When Cu5Ag2 (space group C2/m) is calculated with r2SCAN, the Cu 3d projected DOS at the Fermi level (states/eV per Cu atom) is 0.095 and the Ag 4d projected DOS at the Fermi level (states/eV per Ag atom) is 0.047.

We ran r2SCAN on NaNO (space group P21/c) and found that its V/N is 12 Å³ per atom.

When C16H12Cl2CoN8 (space group P-1) is calculated with r2SCAN+rVV10, the mean-field ordering temperature is 3.4 K, the Curie–Weiss temperature is 3.4 K and the energy span of the magnon dispersion is 1.2 meV.

When LiTlUS3 (space group Cmcm) is calculated with r2SCAN, the magnetic polarization J is 0.16 T.

We ran r2SCAN shifted to the HSE06 gap on KMgPO4·H2O (space group Pmn21) and found that its threshold energy for direct absorption of 1 per micrometer is 7.99 eV, its calculated optical absorption onset relative to Eg is 1.03 eV, its threshold energy for direct absorption of 10 per micrometer is 8.60 eV, its linear absorption coefficient (direct transitions, 589 nm) is 0.00 per μm and its photovoltaic efficiency limit of a 0.5 μm film from direct optical transitions is 0.0 %.

When Li2CrTc3O8 (space group R3m) is calculated with r2SCAN+U, the μ_Cr is 2.46 μB and the μ_Tc is 0.44 μB.

When Eu7H12Cl2 (space group P-6) is calculated with r2SCAN shifted to the HSE06 gap, the ordinary refractive index at 589 nm is 2.72 and the c-axis refractive index at 589 nm is 2.67.

When La5MgSn3 (space group P63/mcm) is calculated with r2SCAN, the magnetic polarization J is 0.11 T and the electron spin polarisation at εF is 47 %.

In experiments on NbSbO4 (Pna21), the density is 5.68 g/cm³ (stibiocolumbite, calculated from unit cell, X-ray). We ran r2SCAN on NbSbO4 (space group Pna21) and found that its G is 42.5 GPa, its elastic modulus is 107 GPa, its negative ratio of transverse to axial strain is 0.25, its theoretical density is 5.66 g/cm3, its modulus of hydrostatic compression is 70.4 GPa and its AU is 0.47.

We ran r2SCAN on SrPd2Al3 (space group Cmcm) and found that its nearest-neighbour bond length d(Pd–Al) is 2.52 Å and its nearest-neighbour bond length d(Sr–Al) is 3.31 Å.

We ran r2SCAN+U+rVV10 on MoHC2O3Cl6 (space group P-1) and found that its energy above the ground-state hull is 143 meV atom⁻¹ and its theoretical density is 2.51 g/cm3.

When Fe4Si (space group I4/m) is calculated with r2SCAN, the N(EF) is 0.47 per eV per atom.

We ran r2SCAN on lammerite-beta (Cu3(AsO4)2) (space group P21/c) and found that its electron m* (∥ c) is 2.3 m0 and its me*[010] is 4.0 m0.

We ran r2SCAN+rVV10 on Cs2NaTbBr6 (space group Fm-3m) and found that its nearest-neighbour bond length d(Tb–Br) is 2.78 Å, its nearest-neighbour bond length d(Na–Br) is 2.84 Å and its nearest-neighbour bond length d(Cs–Br) is 3.97 Å.

We ran r2SCAN+rVV10 on BaEuI2Br2 (space group P2/c) and found that its V/N is 41 Å³ per atom.

We ran r2SCAN on Ba2CaO3 (space group P-3m1) and found that its B0 is 84 GPa.

When Ni3RhGa4 (space group R3) is calculated with r2SCAN, the absorption cross section per particle volume (C_abs/V) for a small sphere immersed in water, 400 to 700 nm is 15 μm²/μm³ and the absorption cross section per particle volume (C_abs/V) for a small sphere immersed in water, 700 to 1350 nm is 5.9 μm²/μm³.

When C10H18MnN2O8 (space group P21/c) is calculated with r2SCAN+rVV10, the electron m* (∥ c) is 2.9 m0, the me*[010] is 21 m0 and the me* (⊥ bc) is 43 m0.

We ran r2SCAN on Hf2RhIrGe2 (space group Pmc21) and found that its occupation n_4s per Ge atom is 1.3, its germanium 4s band centre (filled states only, Fermi level at zero) is -9.96 eV, its occupation n_4p per Ge atom is 3.0 and its germanium 4p band centre (filled states only, Fermi level at zero) is -4.10 eV.

We ran r2SCAN+U on K3CoF6 (space group C2/m) and found that its magnetic moment per atom is 0.0 μB per atom.

When DySnGe (space group Cmcm) is calculated with r2SCAN, the Dy 5d projected DOS at the Fermi level (states/eV per Dy atom) is 0.50, the Sn 5s projected DOS at the Fermi level (states/eV per Sn atom) is 0.034, the Sn 5p projected DOS at the Fermi level (states/eV per Sn atom) is 0.38, the Ge 4s projected DOS at the Fermi level (states/eV per Ge atom) is 0.022 and the Ge 4p projected DOS at the Fermi level (states/eV per Ge atom) is 0.22.

We ran r2SCAN on YScNi4 (space group F-43m) and found that its unscreened free-carrier plasma energy ħω_p is 3.14 eV, its lowest plasmon energy ħω_pl is 10.44 eV, its −ε1/ε2 at 633 nm is 0.67, its total solar absorptance of an opaque surface is 35 %, its light transmittance τv of a 10 nm layer is 23 % and its interband ε2 averaged over 800–2500 nm is 55.

We ran r2SCAN on LaYSn (space group I4/mmm) and found that its magnetic polarization J is 0.13 T and its electron spin polarisation at εF is 56 %.

When Fr2NbOF5 (space group I4mm) is calculated with r2SCAN, the average partial charge on francium by Bader partitioning is 0.95 e, the average partial charge on niobium by Bader partitioning is 2.97 e, the average partial charge on oxygen by Bader partitioning is -1.08 e and the average partial charge on fluorine by Bader partitioning is -0.76 e.